Computed values

- HgF2 (Fm-3m): revPBE+D3 unit-cell edge length a 5.641 angstrom; vs expt.: a = 5.54 Å (fluorite type)
- PrNi5 (P6/mmm): AM05 E_f -0.24 eV per atom; vs expt.: formation enthalpy = -160.6 kJ/mol (CaCu5 type)
- tetragonal SrC2: RPBE calculated lowest direct bandgap 2.66 eV
- AuGa2 (Fm-3m): RPBE c33 73.8 GPa, c44 22.2 GPa, c66 22.2 GPa